Within transition-state theory on r2SCAN+rVV10, the reaction [C2H6N]* + Ru(tmm)(CO)3 → [C2H6N]Ru(tmm)(CO)2* + CO (Ru(tmm)(CO)3 = tricarbonyl(trimethylenemethane)ruthenium) at a full inhibitor layer of (dimethylamino)trimethylsilane (bound by SiMe3(NMe2) → SiC3H9* + C2H6N*; 0.8 per nm²) on clean a-HfO₂ surface (10 Pa gas pressure, 1.19 nm² cell) (remark: not checked against measurements; an unconfirmed saddle; one patch of a glass that a learned potential made; with estimated vibrations) is found to have a log10 of the net rate per site in s⁻¹, ignoring competing reactions (150 °C) of -17.2, a log10 of the net rate per site in s⁻¹, ignoring competing reactions (250 °C) of -14.1 and a log10 of the net rate per site in s⁻¹, ignoring competing reactions (350 °C) of -11.9.